DFT results

- P2 S6 Ti1 [R3, no. 146], 2D sheet, 1L: HSEsol valence band maximum below the vacuum level 7.05 eV
- MgCdSSe [Pmn21], (100) surface, 10.4 Å film: HSE06 hybrid DFT valence band maximum below the vacuum level 6.61 eV
- RbK2H2F [I4/mmm], (100) surface, 7.9 Å film: r2SCAN meta-GGA valence band maximum below the vacuum level 3.38 eV
- O6 Sc1 Ta1 Zr1(100) surface [P4_2nm, no. 102], 4.8 Å thick film: r2SCAN meta-GGA valence band maximum below the vacuum level 8.01 eV
- Lu1 O3 V1(100) surface [Pnma, no. 62], 5.5 Å thick film: HSE06 hybrid DFT valence band maximum below the vacuum level 4.95 eV
- CaIrO3 (calcium iridate), (001)-oriented slab, ca. 10 Å thick, outermost oxygen exchanged for selenium: HSE06 hybrid DFT (remark: doubtful) valence band maximum below the vacuum level 4.63 eV
- LaSO [Cmce], (110) surface, 10.7 Å film: DFT-LDA valence band maximum below the vacuum level 3.90 eV
- S4 Se2 Sn3, 2D sheet: DFT-LDA (remark: doubtful) valence band maximum below the vacuum level 6.50 eV